First-principles data

Calculations on Ag2MgSnTe4 [I-4] with HSE06 yield a calculated bandgap of 1.09 eV.
With DD-RSH-CAM with spin-orbit coupling, we obtain for In2(CN2)3 [R-3c] a calculated bandgap of 4.71 eV.
With r2SCAN+rVV10, we obtain for Cd<sub>2</sub>Te<sub>3</sub>Zn [Cc, no. 9] a calculated bandgap of 1.34 eV.
Calculations on CuInSnSe4 [I-4] with DD-r2SCANH with spin-orbit coupling yield a calculated bandgap of 1.22 eV. As measured, CuInSnSe4 (tetragonal) has a band gap of 0.71 eV.
Calculations on CrO<sub>3</sub>Sc [R3c, no. 161] with HSE06 yield a calculated bandgap of 4.62 eV.
With r2SCAN+rVV10, we obtain for Ga<sub>2</sub>Sc<sub>7</sub>Te<sub>2</sub> [Imm2, no. 44] a calculated bandgap of 0.00 eV.
Calculations on ordered HgSe<sub>0.2</sub>S<sub>0.8</sub> [P3m1, no. 156] with r2SCAN+rVV10 yield a calculated bandgap of 0.00 eV.
With HSE06, we obtain for B<sub>9</sub>Ba<sub>3</sub>O<sub>18</sub>Y [P6<sub>3</sub>/m, no. 176] a calculated bandgap of 7.09 eV.
Calculations on InLu<sub>15</sub>O<sub>16</sub>Se<sub>8</sub> [Cm, no. 8] (start: r²SCAN) with GW (G0W0 from r2SCAN) yield a calculated bandgap of 3.01 eV.
Calculations on CdMg<sub>2</sub>Te<sub>3</sub> [Cmc2<sub>1</sub>, no. 36] with r2SCAN+rVV10 yield a calculated bandgap of 2.46 eV.
Calculations on O<sub>16</sub>Sn<sub>7</sub>Ti [Immm, no. 71] with HSE06 yield a calculated bandgap of 3.48 eV.
With HSE06, we obtain for BiNa<sub>5</sub>O<sub>5</sub> [C2/m, no. 12] a calculated bandgap of 2.46 eV.
Calculations on α-PbO2-type GeO<sub>2</sub> [Pbcn, no. 60] with HSE06 yield a calculated bandgap of 3.98 eV. Experimentally, GeO2 (rutile, P42/mnm) has a band gap of 4.68 eV.
With HSE06, we obtain for CaGe<sub>4</sub>O<sub>12</sub>Y<sub>2</sub> [Cmme, no. 67] a calculated bandgap of 5.27 eV.
Calculations on BiGeTe3 [R-3] with HSE06 yield a calculated bandgap of 0.99 eV.
Calculations on CaPtIn5 [P4/mmm] with r²SCAN yield a calculated bandgap of 0.00 eV.